Calculated properties

r2SCAN gives Zr2SiO6 (P21/c) an E_f of -3.44 eV atom⁻¹.
r2SCAN gives W2Mn21B6 (I4mm) a magnetization M of 0.00 μB per atom.
r2SCAN gives TiRu3B2 (P63/mcm) an average volume per atom of 12.1 Å3/atom.
r2SCAN gives BaI2 (P-3m1) a theoretical energy band gap of 4.17 eV.
r2SCAN+rVV10 predicts that La2AlSe5 (P21/c) has a D_calc of 5.85 g/cc, an energy above the convex hull of competing phases of 46 meV atom⁻¹ and a cohesive energy of 5.00 eV atom⁻¹.
r2SCAN+rVV10 gives LaVP2 (Pbcm) (remark: the magnetic order is undecided) a largest local moment of 1.29 Bohr magnetons, a spontaneous magnetization of 0.00 T and an abs(P(EF)) of 0.00 %.
r2SCAN+rVV10 predicts that BaY2Te4 (Cm) has a D_calc of 5.03 g/cc, an energy above the convex hull of competing phases of 65 meV atom⁻¹ and a cohesive energy of 4.77 eV atom⁻¹.
RPBE against the same mixture relaxed again predicts that Be2B6O11 (P-1) (compare: mixture) has a ΔE_RPBE vs. competing-phase mixture of 54 meV atom⁻¹.
r2SCAN+rVV10 gives Fe2PdSb6 (Pnnm) a D_calc of 8.26 g/cc, an energy above the convex hull of competing phases of 30 meV atom⁻¹, a cohesive energy of 3.55 eV atom⁻¹ and a DOS(EF) of 0.15 per eV per atom.
r2SCAN+U gives Cr2GeO5 (Cmcm) a magnetization M of 0.00 μB per atom.
r2SCAN gives the (001) surface plane of HfTa2CoB3 (Cmcm) a surface energy of 3.02 J/m².
r2SCAN gives Pt4AsS3 (P-42m) an E_f of -0.38 eV atom⁻¹.